Computed values

At the Stillinger-Weber (force field) level, Cd<sub>2</sub>HgSe<sub>2</sub>Te [#156] shows a bulk modulus of 48 GPa. According to PBEsol, CuInSn6 [R-3] has a bulk modulus of 51 GPa.